Calculated properties

ferroelectric LiTaO3 in R3c, no. 161, Au replacing Ta
functional: HSE06 hybrid DFT
d_NN(Au–O) at q = +1: 1.94 Å
displacement of Au from the lattice site in charge state +1: 0.14 Å
d_NN(Au–O) at q = 0: 1.97 Å
displacement of Au from the lattice site in charge state 0: 0.11 Å
d_NN(Au–O) at q = -1: 1.97 Å
displacement of Au from the lattice site in charge state -1: 0.09 Å

wurtzite BeO, Au in an interstitial position
functional: HSE06 hybrid DFT
d_NN(Au–O) at q = +4: 1.95 Å
d_NN(Au–O) at q = +3: 1.87 Å
d_NN(Au–O) at q = +2: 1.92 Å
d_NN(Au–O) at q = +1: 1.88 Å
d_NN(Au–O) at q = 0: 2.05 Å
d_NN(Au–Be) at q = -1: 2.04 Å